## HfIrSn (P-62m), (10-11) surface
r²SCAN results
surface energy per unit area: 1.47 J/m²

## L12 SnPt₃(111) surface
r²SCAN+rVV10 results
surface energy per unit area: 1.72 J/m²

## orthorhombic AlLiGeO₄(211) surface (Imma)
r²SCAN results
remark: may be polar
surface energy per unit area: 1.57 J/m²

## ThCr2Si2-type Pd₂SrSb₂(001) surface (I4/mmm)
r²SCAN+rVV10 results
surface energy per unit area: 0.94 J/m²

## hexagonal intermetallic BaThAu₄(0001) surface (P6/mmm)
r²SCAN+rVV10 results
surface energy per unit area: 0.94 J/m²

## SrNi2Si2 (I4/mmm), (103) surface, no spin
r²SCAN results
surface energy per unit area: 0.97 J/m²

## hcp Y (P63/mmc), (10-12) surface
GGA-PBE results
surface energy per unit area: 1.02 J/m²

## LiPtInSn (F-43m), (311) surface
r²SCAN+rVV10 results
surface energy per unit area: 0.52 J/m²

## Sr4Cu13 (R-3m), (0001) surface
GGA-PBE results
surface energy per unit area: 0.15 J/m²

## cubic intermetallic AcIn₃(211) surface (Pm-3m)
r²SCAN+rVV10 results
surface energy per unit area: 0.62 J/m²

## B19 AuTi(001) surface (Pmma)
r²SCAN+rVV10 results
surface energy per unit area: 1.90 J/m²

## CsRbPtGe (P21/m), (210) surface
r²SCAN+rVV10 results
surface energy per unit area: 0.36 J/m²

## monoclinic lanthanum nickel nitride La₄NiN(201) surface (C2/m), non-spin-polarized
r²SCAN results
surface energy per unit area: 0.74 J/m²

## monoclinic ThGeSe(001) surface (P2₁/m)
r²SCAN+rVV10 results
surface energy per unit area: 0.59 J/m²

## rhombohedral MoB₂P₄(01-15) surface (R3m)
r²SCAN results
remark: may be polar
surface energy per unit area: 1.98 J/m²

## tetragonal cesium lanthanum beryllium nitride CsLaBe₄N₄(001) surface (P4/nbm)
r²SCAN+rVV10 results
surface energy per unit area: 0.47 J/m²

## cubic intermetallic MgPdBi(100) surface (F-43m)
r²SCAN+rVV10 results
surface energy per unit area: 1.11 J/m²

## tetragonal rubidium yttrium nickel arsenide RbYNi₄As₄(001) surface (P4/nmm), non-spin-polarized
r²SCAN results
surface energy per unit area: 0.37 J/m²

## hexagonal La₃CsSb₂Te₂(0001) surface (P6₃/mmc), alternate slab termination
r²SCAN+rVV10 results
remark: may be polar
surface energy per unit area: 0.84 J/m²

## fluorite-type PbO₂(311) surface
r²SCAN+rVV10 results
surface energy per unit area: 1.16 J/m²

## ferroelectric NaNO₂(100) surface
r²SCAN+rVV10 results
surface energy per unit area: 0.34 J/m²

## orthorhombic zirconium vanadium phosphide ZrVP(101) surface (Pnma)
r²SCAN results
surface energy per unit area: 2.21 J/m²

## monoclinic KSiHS(100) surface (C2/m)
r²SCAN+rVV10 results
surface energy per unit area: 0.24 J/m²

## hexagonal zinc scandium gallium oxide ZnSc₂Ga₂O₇(10-11) surface (P6₃mc)
r²SCAN results
remark: may be polar
surface energy per unit area: 1.57 J/m²

## cubic intermetallic Ba₃Ir₄Sn₄(211) surface (I-43m)
r²SCAN+rVV10 results
surface energy per unit area: 1.14 J/m²

## ScRh3B2 (P6/mmm), (30-31) surface
r²SCAN results
surface energy per unit area: 1.97 J/m²

## orthorhombic intermetallic Ba₂Pt₂Ag(110) surface (Cmce)
r²SCAN results
surface energy per unit area: 0.63 J/m²

## BaLuSnSe (Cmcm), (010) surface
r²SCAN results
surface energy per unit area: 0.31 J/m²

## cubic intermetallic LiLu₂Ir(100) surface (Fm-3m)
r²SCAN results
surface energy per unit area: 1.24 J/m²

## trigonal calcium cobalt aluminum silicide Ca₄Co₂Al₄Si₉(01-13) surface (P-3m1), non-spin-polarized
r²SCAN results
surface energy per unit area: 1.12 J/m²

## tetragonal ThGeSi(112) surface (I-4m2)
r²SCAN+rVV10 results
surface energy per unit area: 1.00 J/m²

## tetragonal rhenium silicide Re₅Si₃(112) surface (I4/mcm)
r²SCAN results
surface energy per unit area: 2.11 J/m²